Simulation summary

## single Ge dopant replacing a host atom 4.4 Å under the W(110) surface
RPBE on rescaled rev-vdW-DF2 geometries results
remark: the same calculation in rev-vdW-DF2 missed its lab check on pure metals
E_f(Ge_W) with respect to solid Ge and W: 1.19 eV

## Na at an Ru site in a-Ru₃₇Ta₃₇N₂₆, mean across local environments, one per site
RPBE on r2SCAN geometries results
remark: not checked against measurements; a learned potential made the glass; only 2 sites gave a value
ΔE_sub, reference: bulk Na, bulk Ru: 2.20 eV

## single Hf dopant replacing a host atom 4.3 Å under the Rh(111) surface
rev-vdW-DF2 results
remark: this method missed its lab check on pure metals
E_f(Hf_Rh) with respect to solid Hf and Rh: -2.42 eV

## single Ge dopant replacing a host atom 3.0 Å under the Mo(100) surface
BEEF-vdW on rescaled rev-vdW-DF2 geometries results
remark: the same calculation in rev-vdW-DF2 missed its lab check on pure metals
E_f(Ge_Mo) with respect to solid Ge and Mo: -0.03 eV
E_segr from a like site at 4.6 Å depth to this site (negative if exothermic): -0.48 eV

## Sb in place of one Rh atom 0.5 Å below the Si-terminated MnP-type RhSi(011) surface, axes b < a < c, Sb relaxes off the site
BEEF-vdW on rescaled rev-vdW-DF2 geometries results
remark: the same calculation in rev-vdW-DF2 missed its lab check on pure metals; metastable, as the impurity lies lower away from the site
reaction energy of Sb-for-Rh substitution by SbH₃ gas, with 3/2 H₂(g) and solid Rh as by-products: 0.16 eV

## single Ge dopant replacing a host atom 1.8 Å under the Cu(100) surface
BEEF-vdW on rescaled rev-vdW-DF2 geometries results
remark: the same calculation in rev-vdW-DF2 missed its lab check on pure metals
E_f(Ge_Cu) with respect to solid Ge and Cu: 0.18 eV
E_segr from a like site at 5.4 Å depth to this site (negative if exothermic): 0.17 eV

## F substituting for one Ti atom at a depth of 1.8 Å in Si-terminated C54 TiSi₂(111), indexed with a < b < c, F off-site after relaxation
BEEF-vdW on rescaled rev-vdW-DF2 geometries results
remark: the same calculation in rev-vdW-DF2 missed its lab check on pure metals; the clean surface is partly reconstructed; metastable, as the impurity lies lower away from the site
E_sub (F from HF(g) − ½H₂(g), Ti to Ti(s)): 2.82 eV
E_segr from a like site at 4.7 Å depth to this site (negative if exothermic): -1.78 eV

## Ru in place of one Nb atom in the top plane of the Nb(110) surface
r2SCAN+rVV10 on rescaled rev-vdW-DF2 geometries results
remark: the same calculation in rev-vdW-DF2 missed its lab check on pure metals
E_f(Ru_Nb) with respect to solid Ru and Nb: -0.75 eV
E_segr from a like site at 4.6 Å depth to this site (negative if exothermic): 0.46 eV